hydroxylated wurtzite ZnO(0001), with 5.6 bridging OH per nm², C atom (in C6H16NSi; bonded to 3 H and C; one of 4 alike) of reacted SiH3(NiPr2) (split into C6H16NSi (on O) and H (on Zn)), coverage 0.92 per nm² / HSE06 ΔSCF on r²SCAN+rVV10 geometries (remark: its lab check passed, but had no case like this; the slab has an unscreened polarization field; the slab's own field lowers the top's lines by roughly 0.2 eV against the substrate's; other products may be lower) / C 1s BE (vs. E<sub>vac</sub> of the adsorbate-free surface, one-point calibration to experiment) 288.45 eV
gas-phase silylation reaction IrCl(CO)<sub>3</sub> + SiH<sub>2</sub>Cl<sub>2</sub> → Ir(SiHCl<sub>2</sub>)(CO)<sub>3</sub> + HCl / ωB97M-V//ωB97X-D3(BJ) (remark: not checked against measurements) / enthalpy of reaction at 298 K 20.5 kJ mol⁻¹ / ΔG<sub>rxn</sub> (100 °C, 1 bar) 27.4 kJ mol⁻¹ / ΔG<sub>rxn</sub> (200 °C, 1 bar) 29.9 kJ mol⁻¹ / ΔG<sub>rxn</sub> (300 °C, 1 bar) 32.4 kJ mol⁻¹ / ΔG<sub>rxn</sub> (400 °C, 1 bar) 34.8 kJ mol⁻¹
the reaction CH3CH2OH* → CH3CH2O* + H* on Ru(0001) precovered with 2.9 CH2CHCH2 per nm², 1.02 nm² cell / rev-vdW-DF2 / O-H bond length in the transition state (breaking bond) 1.42 angstrom / rigid-slab imaginary frequency at the first-order saddle point, given as a positive number 899 1/cm / q<sub>Bader</sub>(ads) at the TS -0.40 e / ZPE(TS) − ZPE(reactant state) -0.22 eV
InP (F-43m) with As replacing 3.12% of the P atoms (6.1×10²⁰ cm⁻³), periodic array of neutral dopants, at the undoped r2SCAN+rVV10 lattice, no spin-orbit coupling / LAK on r²SCAN geometries (remark: not checked against measurements) / ΔE<sub>VBM</sub> (doped minus undoped, host cores aligned) 0.018 eV / remaining spectral weight at the top of the valence band 100 % / As contribution to the valence band maximum 3.1 % / E<sub>C</sub>(doped) − E<sub>C</sub>(undoped) with the host cores aligned 0.001 eV / Bloch spectral weight of the CB edge 100 % / CBM weight on As 1.3 %
monoclinic hafnium(IV) oxide (space group P2<sub>1</sub>/c), pair made of a La atom occupying a Hf lattice site and a W atom occupying a Hf lattice site (La<sub>Hf</sub>–W<sub>Hf</sub>), charge -1, spin 1, about C1 symmetry, nucleus: Hf with 7 O at 2.04 to 2.24 Å, 3.49 Å from the atom with the most spin / r²SCAN on HSE06 geometries / Voronoi spin population of the atom 0.004 electrons
pristine Rh(111) slab, band of the antisymmetric C-H stretch of CH3 bonded to Al and Rh (2 modes per cell) at the reacting site after the step AlMe3 → AlMe2* + Me*, 1.0 nm² cell / r²SCAN+rVV10 (remark: such values missed their lab check in r2SCAN+rVV10; the product may have lower forms) / ω<sub>harm</sub> (lowest mode of the band) 3004 1/cm / harmonic wave number of the uppermost mode in the band 3038 1/cm
Ge vacancy near the interface in a HfO<sub>2</sub>/SiO<sub>2</sub>/Si<sub>0.5</sub>Ge<sub>0.5</sub>(001) stack, Si<sub>0.5</sub>Ge<sub>0.5</sub> strained to Si, 1.7 Å into the Si0.5Ge0.5 from interface 1, the upper (001) face of Si0.5Ge0.5 against SiO2, at a site bonded to 4 Si / HSE (remark: one site in one model) / M<sub>tot</sub> (spin) for charge state -1 1 μB / minimum Si–Si distance across the vacancy (q = -1) 3.15 angstrom / Hirshfeld spin population of the most spin-polarized atom, Si, charge state -1 0.24 μB
homogeneous gas-phase protolytic reaction between Ti(NH<sub>2</sub>)Cl<sub>3</sub> and NH<sub>3</sub> producing Ti(NH<sub>2</sub>)<sub>2</sub>Cl<sub>2</sub> and HCl / PW6B95-D3(BJ)//ωB97X-D3(BJ) (remark: the same calculation in ωB97M-V missed its lab check on activation energies; the saddle lies below the separated products) / activation enthalpy ΔH‡ at 298 K for the singlet pathway from isolated reactants 61.0 kJ mol⁻¹
Hf<sub>0.5</sub>Zr<sub>0.5</sub>O<sub>2</sub> with the antipolar Pbca structure, clamped to the polar phase's (101) plane at -2% biaxial strain, in its own lowest orientation, one quasi-random Hf16Zr16O64 cell / r²SCAN (remark: not checked against measurements) / short lattice constant of the pseudocubic cell 4.950 angstrom / intermediate pseudo-cubic cell parameter 5.068 angstrom / max(a<sub>pc</sub>, b<sub>pc</sub>, c<sub>pc</sub>) 5.244 angstrom
Si-rich a-SiN:H with 13 at.% H (Si<sub>52</sub>N<sub>56</sub>H<sub>16</sub> model), one N2 molecule, at one cell's lowest site, centred 2.09 Å from the nearest atom of the undisturbed glass, closest contact N to H 2.23 Å / r²SCAN on r²SCAN+rVV10 geometries (remark: not checked against measurements; the glass is a bond-switching model; for the intact gas, which may also react with the glass) / insertion energy (from the gas phase, negative when bound) 0.57 eV
Ir (iridium) (space group Fm-3m), brittle cleavage along a (111) sheet of Bi solutes occupying Ir lattice sites, 3.91 Bi per nm² or 1 per 4 primitive cells of the plane, neutral cell, cut between atomic planes 2.22 Å apart / r²SCAN+rVV10 on r²SCAN geometries (remark: the same calculation in r2SCAN missed its lab check) / change in relaxed work of separation per Bi atom (bulk-to-surface segregation energy, negative if embrittling) -3.63 eV / relaxed (W<sub>sep</sub> − W<sub>sep</sub>,pure)/W<sub>sep</sub>,pure -38.5 %
alpha-quartz GeO2 (space group P3121), Al on Ge's site next to Hf on Ge's site, charge 0, spin 1/2, about C1 symmetry / PBEsol on HSE06 geometries (remark: HSE06, which gave the structure, may spread the hole too far) / total net spin on aluminum atoms -0.01 electrons / total net spin on germanium atoms 0.00 electrons / total net spin on hafnium atoms 0.00 electrons / total net spin on oxygen atoms 1.02 electrons
amorphous InGaZnO<sub>4</sub> quenched at 3 K/ps, O atom (of a hydroxyl; neighbours Ga at 1.88 Å (which has 4 O), In at 2.18 Å (6 O); H at 0.997 Å; 1.0 Å from the defect) at interstitial H (charge +1; as a hydroxyl; nearest metals Ga at 2.3 Å, In at 2.5 Å, In at 2.8 Å, In at 3.1 Å and Zn at 3.2 Å) / r²SCAN with half a core hole (remark: such values missed their lab check; a learned potential made the glass) / defect-induced shift of the same atom's O K-edge onset 1.69 eV / change in oxygen K-edge X-ray absorption centroid energy from that of the same atom without the defect 1.62 eV
reactant complex of the gas-phase protolysis Co(acac)2 + H2O2 → Co(acac)(OOH) + Hacac, quartet; Hacac: acetylacetone (enol), acac: acetylacetonate / ωB97M-V//ωB97X-D3(BJ) (remark: not checked against measurements) / ΔH(298 K) relative to separated reactants -40.2 kJ mol⁻¹
O-enriched TiN(001)/monoclinic HfO<sub>2</sub>(010)/TiN(001) heterostructure (O excess of 7.5 nm⁻²), N atom (bonded to 1 N at 1.40 Å and 3 Ti at 2.00 to 2.08 Å; bonded to the added N; in the electrode's outer plane) at interstitial N (in the electrode's outer plane) in a stack / r²SCAN (remark: one small model of the interface; includes a wider rearrangement of the stack) / Bader partial charge q of nitrogen (ground state) -0.97 e
untwisted (0°) GaS bilayer with AbbA BccB interlayer registry, under a vertical pressure of 2 GPa, sites lettered from the bottom, anions in capitals / HSE06-D3(BJ) on r²SCAN+rVV10 geometries (remark: not checked against measurements) / potential step (top vacuum minus bottom vacuum) -15.3 mV
wurtzite GaN with Zn on 8.33% of the cation sites and Zr on 8.33% of the cation sites, (0001) film at +2% biaxial strain, one quasi-random Ga40Zn4Zr4N48 cell / r²SCAN+rVV10 (remark: not checked against measurements) / longitudinal acoustic velocity along c (open circuit) 7.34 km/s
bixbyite diindium trioxide, Os atom occupying an In lattice site (Os<sub>In</sub>), on the In site with 6 O neighbours at a mean 2.19 Å, net spin 2 μB at charge +3 and 3 μB at charge +2, in a metastable form at charge +2 / HSE (remark: the host also self-traps holes; such barriers missed their lab check, and real ones can be far lower) / E<sub>b</sub>,p (classical, CC diagram, q = +2 before capture) 0.00 eV / Marcus barrier for valence-band hole capture by the +2 charge state 0.00 eV
a single Cu adatom at an A step (with a square microfacet) of Os(0001) / r²SCAN+rVV10 (remark: this method missed its lab check on barriers) / E<sub>d</sub> on the upper terrace (hop mechanism) 0.164 eV / energy barrier for hops parallel to the step, at its lower edge 0.674 eV / step-edge crossing barrier for a downward hop, referenced to the adatom at the upper edge 0.277 eV / Ehrlich-Schwoebel (ES) barrier, hopping mechanism, as descent saddle minus terrace saddle 0.104 eV
the reaction Co(CH2CHCH2)(CO)3* → Co(CH2CHCH2)(CO)2* + CO* on Si-terminated CoSi2(111) precovered with 2.7 N(CH3)2 per nm², 1.49 nm² cell / harmonic transition-state theory on optB88-vdW//rev-vdW-DF2 (remark: the same calculation in rev-vdW-DF2 missed its lab check on clean surfaces' barriers; the path may rise further; only an estimate, as no saddle converged; may be too fast, as any rise to the separated fragments isn't counted) / decadic logarithm of the forward rate coefficient in s⁻¹ at 200 °C 7.3 / decadic logarithm of the forward rate coefficient in s⁻¹ at 300 °C 7.9 / decadic logarithm of the forward rate coefficient in s⁻¹ at 400 °C 8.4
Cl-terminated Si<sub>0.5</sub>Ge<sub>0.5</sub>(100)-(2×1) with one Cl per dimer atom, etch step (*Ge)2SiCl2 + Cl2(g) → (*Ge)SiCl3 + *GeCl (Cl2 breaking the Si-Ge back bond; once the site has reacted with 1 Cl2), at the Si that starts bonded to Cl at 2.03, Cl at 2.09, Ge at 2.37 and Ge at 2.43 Å, whose 2.43 Å bond breaks, 1.22 nm² cell / transition-state theory on HSE06-D3(BJ)//r²SCAN+rVV10 with a ωB97M-V cluster correction (remark: r2SCAN+rVV10 missed its lab check on barriers; a lower path may exist; includes the strain of a crowded layer; one random arrangement of the alloy) / log₁₀[r(1 Torr, 25 °C)/s⁻¹] for reaction from the gas phase (r per free site) -8.6 / log₁₀[r(1 Torr, 250 °C)/s⁻¹] for reaction from the gas phase (r per free site) -4.0 / log₁₀[r(1 Torr, 600 °C)/s⁻¹] for reaction from the gas phase (r per free site) -1.3 / log10 of the rate constant in s⁻¹ for reaction from the adsorbed state at 25 °C -2.0 / log10 of the rate constant in s⁻¹ for reaction from the adsorbed state at 250 °C 4.0
interstitial O near the interface of amorphous HfO2 on amorphous InGaZnO4, 1.1 Å into the amorphous InGaZnO4 from interface 1, bonded to 1 Hf + 1 O + 1 Zn at charge +2, bonded to 2 In + 1 Zn at charge -2 / TASK (remark: one site in one model; a metastable level in HSE06; the glass itself may hold the carrier; includes a wider rearrangement of the stack; the defect moves or rebonds away from this site; not converged with the cell's size; the same calculation in HSE06 missed its lab check) / Fermi level above the amorphous InGaZnO<sub>4</sub> VBM at which charge states +2 and +1 have equal formation energy 0.22 eV / Fermi level above the amorphous InGaZnO<sub>4</sub> VBM at which charge states +2 and 0 have equal formation energy 0.13 eV / Fermi level above the amorphous InGaZnO<sub>4</sub> VBM at which charge states 0 and -1 have equal formation energy 0.57 eV
single silicon vacancy near the boundary between SiO<sub>2</sub> and (110) Si<sub>0.75</sub>Ge<sub>0.25</sub> epitaxially strained to Si, 2.6 Å into the Si0.75Ge0.25 from interface 2, at a site bonded to 2 Ge + 2 Si / r²SCAN (remark: one site in one model; includes a wider rearrangement of the stack; the same calculation in HSE06 missed its lab check) / E<sub>t</sub> − E<sub>v</sub> (0/-1), Si<sub>0.75</sub>Ge<sub>0.25</sub> 0.29 eV
•N≡Al3 center near the interface of Al<sub>2</sub>O<sub>3</sub> on Al<sub>0.25</sub>Ga<sub>0.75</sub>N(0001), 1.1 Å into the Al0.25Ga0.75N from interface 2, the N face, (000-1), of Al0.25Ga0.75N against Al2O3, total charge 0, reaction: N-H + H′2 → N-H′ + HH′ / r²SCAN + transition-state theory with a kT/h prefactor (remark: one path at one site in one model; not checked against measurements) / log10 of the ZPE-corrected forward rate constant in s⁻¹ at 125 °C -10.7 / log10 of the ZPE-corrected forward rate constant in s⁻¹ at 400 °C -0.8 / log10(k<sub>rev</sub>/s⁻¹) with zero-point energy correction at 125 °C -10.7 / log10(k<sub>rev</sub>/s⁻¹) with zero-point energy correction at 400 °C -0.8
α-cristobalite SiO<sub>2</sub>(101) surface with 4.9 single silanol groups per nm², C atom (in C12H15HfS; bonded to H, 2 C and Hf; one of 8 alike) of the adsorbed product of the step O-Hf(MeCp)2(OMe)* + H2S → O-Hf(MeCp)2(SH)* + MeOH (earlier: Hf(MeCp)2Me(OMe) binds at O-H and loses Me as CH4), coverage 0.61 per nm² / PBEsol ΔSCF on r²SCAN+rVV10 geometries (remark: not checked against measurements; the product may have lower forms) / core-level C 1s binding-energy shift (relative to C bonded to H, 2 C and Hf in gaseous Hf(MeCp)2Me(OMe), a mean over 4 such atoms) 0.38 eV
Pt (platinum) (space group Fm-3m), self-supporting film (orientation (111), thickness 0.68 nm), 3 atomic layers, with 7.5 H atoms/nm² adsorbed in an ordered layer on the top face, 300 K, current along [10-1] / RPBE on rescaled PBEsol geometries (remark: not checked against measurements) / ballistic conductance per unit width G/W 12.6 G₀/nm / ballistic conductance per unit area 1.41 ×10¹⁵ S/m² / ballistic conductance per unit area relative to bulk 0.703 / conductivity relative to bulk at the same constant relaxation time 0.528 / ballistic conductance relative to the clean film along the same crystal direction 0.781
amorphous oxide with a metal composition of In:Ga:Zn = 1:2:1, Ga atom (with a share of the trapped electrons; neighbours O at 1.89, 1.92 and 2.00 Å; nearest metal In at 2.75 Å; 1.61 Å from the defect) at an O vacancy with one H 2.3 Å away (charge -1; as H on metal; the missing O was bonded to 1 In, 2 Ga and 1 Zn; the metals nearest to the vacant site are Ga at 1.6 Å, In at 1.7 Å, Ga at 2.5 Å, Zn at 2.6 Å and In at 3.7 Å) / r²SCAN ΔSCF (remark: not checked against measurements; a learned potential made the glass; metals trap two of the electrons, and in HSE06 such forms are almost never as stable as charge +1; without the cell's charged background, about 0.2 eV higher per unit of positive charge) / Ga 2p core-level shift (CLS) from the mean Ga binding energy in the pristine film -0.88 eV
non-crystalline In-Ga oxide of metal composition In:Ga = 1:1, O atom (bonded to 2 In and 1 Ga; 2.83 Å from the defect) at an O vacancy with one H 2.6 Å away (charge -1; as H on metal; the missing O was bonded to 2 In and 1 Ga; the metals nearest to the vacant site are Ga at 1.6 Å, In at 1.9 Å, In at 2.0 Å, Ga at 3.6 Å and In at 3.7 Å) / r²SCAN (remark: such values missed their lab check; a learned potential made the glass; metals trap two of the electrons, and in HSE06 such forms are almost never as stable as charge +1) / ¹⁷O C_Q 5.11 MHz / asymmetry parameter of the nuclear quadrupole interaction 0.24
MoO2Br adsorbed on Mo/Si-terminated tetragonal MoSi2(110) / rev-vdW-DF2 (remark: this method missed its lab check) / E<sub>ads</sub> (negative if bound) -4.64 eV / energy of formation from Mo(s), HBr(g), H<sub>2</sub>O(g) and H<sub>2</sub>(g) -2.93 eV
m-zirconium(IV) oxide, Sc atom occupying a Zr lattice site (Sc<sub>Zr</sub>), net spin 1 μB at charge 0 and 0 μB at charge -1 / HSE (remark: the same atoms are lower as another defect) / ΔQ in the one-dimensional configuration coordinate diagram (0/-1) 2.45 amu^½ Å / largest shift in atomic position between the relaxed 0 and -1 charge states 0.16 angstrom
amorphous oxide with a metal composition of In:Ga:Zn = 2:3:1, O atom (neighbours Ga at 1.85 Å (which has 3 O), Ga at 1.92 Å (5 O), In at 2.30 Å (5 O); 2.5 Å from the defect) at an O vacancy with one H 2.3 Å away (charge 0; as H on metal; the missing O was bonded to 2 In and 1 Ga; the metals nearest to the vacant site are Ga at 1.7 Å, In at 1.8 Å, In at 2.5 Å, Ga at 2.9 Å and Zn at 3.1 Å) / r²SCAN (remark: not checked against measurements; a learned potential made the glass; this form is never the stable one in HSE06) / ¹⁷O Fermi contact term -40.4 MHz / smallest-magnitude principal value of the ¹⁷O hyperfine tensor -33.6 MHz / ¹⁷O HFC tensor principal value of intermediate magnitude -33.9 MHz / principal value of A(¹⁷O) with the largest magnitude -53.6 MHz
gas-phase dissociative ionization e⁻ + TeCl(NEt2) → Te(NEt2)⁺ + Cl + 2 e⁻ / r²SCAN-D4//ωB97X-D3(BJ) (remark: not checked against measurements; a ground state's spin is unsure) / reaction threshold energy from thermochemistry at 0 K 9.94 eV